DFT results

LDA gives Ta2Ni3PdAu2 [C222] a mean density of states in a window of roughly ±0.4 eV centred on EF of 0.742 states/eV per atom.
PBEsol gives RuGe4 [P3121, #152] (remark: doubtful: the average over energy may be far from the value at the Fermi level itself, and can even change the other way) a mean density of states in a window of roughly ±0.4 eV centred on EF of 0.422 states/eV per atom.
BEEF-vdW predicts that Sc6TeS4 [C2/m, #12] has a mean density of states in a window of roughly ±0.4 eV centred on EF of 0.629 states/eV per atom.
rVV10 gives NbW2MoS8 [P3m1, #156] (uniaxial [1-100] strain of +1.2%) a mean density of states in a window of roughly ±0.4 eV centred on EF of 0.208 states/eV per atom, a strain-induced change in total energy of 1.522 meV/atom and a longitudinal stress in uniaxial tension (+) or compression (−) of 2.166 GPa.
GAM gives Fe5CoPt6 [Immm, #71] a mean density of states in a window of roughly ±0.4 eV centred on EF of 0.747 states/eV per atom, a spin polarization near the Fermi level of -61.08 % and a highest spin magnetic moment among all atomic sites of 3.208 μ_B.
vdW-DF-cx gives La4CoPdSn8 [Cm, #8] a mean density of states in a window of roughly ±0.4 eV centred on EF of 0.589 states/eV per atom.
SOGGA predicts that Sn2Pb11Si [R3m, #160] has a mean density of states in a window of roughly ±0.4 eV centred on EF of 0.288 states/eV per atom.
TM predicts that ZrWSn2S8 [C2/m] has a mean density of states in a window of roughly ±0.4 eV centred on EF of 0.376 states/eV per atom.
r2SCAN predicts that Hf7AlC2N2 [Pmm2, #25] (biaxially strained by +3% in the (001) plane) has a mean density of states in a window of roughly ±0.4 eV centred on EF of 0.465 states/eV per atom, a strain-induced change in total energy of 33.58 meV/atom and a mean in-plane normal stress in the tension-positive convention of 11.15 GPa.
r2SCAN predicts that Pd2As [Cmc21, #36] (biaxially strained by -1.2% in the (001) plane) has a mean density of states in a window of roughly ±0.4 eV centred on EF of 0.359 states/eV per atom, a strain-induced change in total energy of 1.983 meV/atom and a mean in-plane normal stress in the tension-positive convention of -1.646 GPa.
GAM predicts that Ta4RuCo7 [P2/m, #10] (biaxially strained by -1.2% in the (001) plane) has a mean density of states in a window of roughly ±0.4 eV centred on EF of 1.357 states/eV per atom, a spin polarization near the Fermi level of -22.44 % and a highest spin magnetic moment among all atomic sites of 1.129 μ_B.
GAM gives Ba3TiAl2O9 [P-3m1, #164] (at the lattice parameters of Sr3TiAl2O9) a mean density of states in a window of roughly ±0.4 eV centred on EF of 0.714 states/eV per atom.
PBEsol gives Cr3Te4 [R-3] a mean density of states in a window of roughly ±0.4 eV centred on EF of 0.668 states/eV per atom.
r2SCAN gives InGaAl10N10As2 [P1, #1] (under uniaxial strain of +3% in the [100] direction, other dimensions fixed) a mean density of states in a window of roughly ±0.4 eV centred on EF of 0.042 states/eV per atom, a strain-induced change in total energy of 8.626 meV/atom and a longitudinal stress in uniaxial tension (+) or compression (−) of 7.269 GPa.
r2SCAN+SOC predicts that HfZn3AlGa2 [C2/m, #12] (C2/m-ordered, unlike-pair fraction 33%) has a mean density of states in a window of roughly ±0.4 eV centred on EF of 0.263 states/eV per atom.
LDA predicts that V4O9 [Pnma, #62] (uniaxial [010] strain of +1.5%) has a mean density of states in a window of roughly ±0.4 eV centred on EF of 0.309 states/eV per atom, a spin polarization near the Fermi level of 38.27 % and a highest spin magnetic moment among all atomic sites of 0.934 μ_B.